Computed values

| Crystal | Space group | Case | Functional | Lowest optical-branch frequency at the BZ center (negative for an imaginary mode) [1/cm] | one-third of the trace of the high-frequency dielectric tensor | Static refractive index n(0) averaged over directions | Birefringence (ne − no) |
|---|---|---|---|---|---|---|---|
| tetragonal Cs3RbSe2 | P-4m2 | pressurized to 0.5 GPa | r2SCAN+D3(BJ)-ATM | 43.66 | 3.328 | 1.824 | 0.001 |